Within DFT-r2SCAN, an In atom (bonded to 5 O; to 6 O without the defect; 2.55 Å from the defect) at interstitial H (charge +1; as a hydroxyl; nearest metals Zn at 2.3 Å, Zn at 2.4 Å, In at 2.5 Å, Ga at 2.7 Å and Ga at 3.4 Å) in amorphous InGaZnO4 of low density (5.53 g/cm³) (remark: such values missed their lab check, which had only other elements; a learned potential made the glass) is found to have a quadrupole coupling C_Q of ¹¹⁵In of 104 MHz and a field-gradient asymmetry η of 0.22.